Simulation summary

* La2BiCuSe5 (Cmc21): r2SCAN shifted to the HSE06 gap+SOC long-wavelength index of refraction 3.62, optical permittivity ε_opt 13.1, index of refraction at 589 nm 4.11, birefringence Δn at long wavelengths 0.144, birefringence at a wavelength of 589 nm 0.324, absorption threshold for vertical transitions at α = 1 μm⁻¹ 0.85 eV